CoNi3Si8 (space group Cmmm) by PET-OMat-S (machine-learned potential) => atomic volume 13.1 Å^3/atom
Ta2VC3 (space group I4/mmm) by optB88-vdW => DOS within ~0.2 eV of EF 0.420 states/eV per atom